Simulation summary

With DFT (r2SCAN), we obtain for a (100)-oriented ordered Ta0.5Nb0.5P surface (space group Imm2) (9.9 Å film) a work function of 4.70 eV.

Calculations on a (001)-oriented monoclinic hafnium(IV) oxide surface (10.3 Å film) with DFT (LDA) yield a VBM depth below vacuum of 7.42 eV.